[r2SCAN] tetragonal MgPt5Pd2 (space group I4/mmm, No. 139): density of states within about 0.2 eV of the Fermi level = 0.945 states/eV per atom